Calculations on Zn substituting for Nb (12-fold site) in Nb5Te4 [I4/m] (1 in 25) with vdW-DF2 (remark: doubtful: it includes the strain energy of another functional's geometry) yield a substitution energy E_sub of -3.14 eV.
Calculations on Co substituting for Ge in MgGeAs2 [I-42d] (1 in 10) with r²SCAN+rVV10 yield a substitution energy E_sub of 1.75 eV.
With r²SCAN+SOC, we obtain for substitutional Br on the Se site (Br_Se) (next to 1 Ta and 2 W) in a sheet of S2Se2TaW (sublattice concentration 1/12) (remark: doubtful: it includes the strain energy of another functional's geometry) a substitution energy E_sub of -0.06 eV.
With SevenNet-0 (machine-learned potential), we obtain for substitutional Zr on the Ti site (Zr_Ti) in InNbTi2 [No. 225] (sublattice concentration 1/16) a substitution energy E_sub of 0.20 eV.
Calculations on substitutional Pb on the As site (Pb_As) in AsLaPt [No. 194] (sublattice concentration 1/12) with r²SCAN+rVV10 yield a substitution energy E_sub of 1.96 eV.
With PET-OMAD-S (machine-learned potential), we obtain for substitutional Ge on the As site (Ge_As) (next to 2 Al and 2 In) in AlAs4In4P [No. 119] (sublattice concentration 1/12) a substitution energy E_sub of 1.21 eV.
With LDA, we obtain for substitutional Sn on the Bi site (Sn_Bi) (site 1 of 2) in Bi4SiTe7 [No. 164] (sublattice concentration 1/16) a substitution energy E_sub of 0.03 eV.
With HSE06, we obtain for substitutional Nb on the Sc site (Nb_Sc) in Al3Sc2Zn [No. 166] (sublattice concentration 1/8) a substitution energy E_sub of 0.54 eV.